First-principles data

CoNiVSi3 (I212121) by r2SCAN+rVV10 → E_mix (ref. Co2VSi3 and Ni2VSi3, both P-4m2) -52.71 meV atom⁻¹